Simulation summary

| crystal | symmetry | system | observed | theory | result |
|---|---|---|---|---|---|
| Ga₈S₂Se₅Te | - | 2D form | - | GGA-PBEsol | hole mass (harmonic mean over directions) 0.244 m_e; energy of mixing from Ga8Se5S3 and Ga8Se5Te3 as such sheets 3.878 meV/atom |
| alpha-gallium(III) oxide (0001) surface | R-3c, rhombohedral | film thickness 9.0 Å | Ga2O3 (C2/m): electron affinity = 4 eV | AM05 | electron affinity 3.93 eV |